First-principles data

Li₅S₅U (C2/m); HSE06, on the structure from r2SCAN, of the electrons alone, at long wavelengths; Δn 0.101; RI 2.209
F₅ISr (Cm); PBE0, of the electrons alone, at long wavelengths; Δn 0.228; RI 1.628
B₆Lu₄O₁₅ (R3); r2SCAN, of the electrons alone, at long wavelengths; Δn 0.043; RI 1.631
Gd2Sn2O7 (Fd-3m); HSE06, on the structure from r2SCAN, of the electrons alone, at long wavelengths; Δn 0.000; RI 1.984